1. Co2K6O5(110) in P4_2/mnm, No. 136, terminated by K over K6Co2O6, from the bulk band edges: r²SCAN+U IP 2.17 eV
2. goethite (FeO(OH)) in Pnma, (001) surface, ending in H over half a plane of O, half a plane of O and Fe, from the bulk band edges: HSE06 hybrid DFT IP 7.90 eV
3. InCa3P3(001) in Pnma, No. 62, terminated by Ca over Ca and P, from the bulk band edges: r2SCAN meta-GGA IP 2.78 eV
4. LiNbWO6 in P-421m, (100) surface, ending in 3 O over LiNbW, from the bulk band edges: HSE06 hybrid DFT IP 8.51 eV
5. chromium thiophosphate(111) in C2/m, No. 12, terminated by S over S and Cr, from the bulk band edges: HSE06 hybrid DFT IP 6.43 eV
6. Mg2(BO3)F in Pnma, (110) surface, ending in half a plane of O over B, from the bulk band edges: r2SCAN meta-GGA IP 6.41 eV
7. MgCu2GeSe4(001) in I-42m, No. 121, terminated by half a plane of Cu over 2 Se, from the bulk band edges: HSE06 hybrid DFT IP 5.37 eV
8. stannous oxalate(11-1) in C2/c, No. 15, terminated by SnO over O, from the bulk band edges: HSE06 hybrid DFT IP 6.60 eV
9. Ni4Ti2HfSb4(101) in I-42m, No. 121, terminated by Sb over Ni, from the bulk band edges: r2SCAN meta-GGA IP 4.98 eV
10. Sr2Sb2O2S3(010) in C2/m, No. 12, terminated by Sr2Sb2O2S3 over Sr2Sb2O2S3, from the bulk band edges: HSE06 hybrid DFT IP 4.18 eV
11. Ba3As4(010) in Fdd2, No. 43, terminated by BaAs over BaAs2, from the bulk band edges: r²SCAN+rVV10 IP 3.25 eV
12. RbBF4 in Pnma, (100) surface, ending in F (out of 3 F) over B, 2 F (out of 3 F) and F, from the bulk band edges: r2SCAN meta-GGA IP 10.09 eV
13. Pd3(AsO4)2 in P-1, (011) surface, ending in Pd over 2 O, from the bulk band edges: HSE06 hybrid DFT IP 7.57 eV
14. BeZn3O4(110) in Pmn2_1, No. 31, terminated by BeO over ZnO, from the bulk band edges: r2SCAN meta-GGA IP 6.58 eV
15. NZP-type BaTi4P6O24(0001), terminated by Ti over 3 O, from the bulk band edges: r2SCAN meta-GGA IP 5.07 eV
16. CuAg2P4O12(001) in C2/c, No. 15, terminated by O over O and P, from the bulk band edges: HSE06 hybrid DFT IP 8.81 eV
17. VCu3Te3S(10-11) in R3m, No. 160, terminated by half a plane of Cu over Te, from the bulk band edges: r2SCAN meta-GGA IP 4.28 eV
18. Ca3WO6 in R-3, (01-12) surface, ending in CaO2 over Ca, from the bulk band edges: r2SCAN meta-GGA IP 4.96 eV
19. cesium neodymium tetraphosphate(10-1) in P2_1, No. 4, terminated by half a plane of O over 2 O, half a plane of O and NdP, from the bulk band edges: r2SCAN meta-GGA (remark: 4f levels left out) IP 8.21 eV
20. Al2Ba3Se6(001) in C2/c, No. 15, terminated by Ba over Se, from the bulk band edges: HSE06 hybrid DFT IP 5.44 eV
21. MgMnSi2O6 in C2/c, (010) surface, ending in MgO2 over MnO2, from the bulk band edges: HSE06 hybrid DFT IP 7.05 eV
22. Mg(NO3)2 in Pa-3, (100) surface, ending in O over NO, from the bulk band edges: HSE06 hybrid DFT IP 10.26 eV
23. Sb16Se21S3 in P-1, (1-11) surface, ending in 4 Se over 3 Se, from the bulk band edges: r²SCAN+rVV10 IP 5.79 eV
24. clinopyroxene zinc metasilicate(100) in C2/c, No. 15, terminated by half a plane of Zn over 2 O, from the bulk band edges: HSE06 hybrid DFT IP 7.37 eV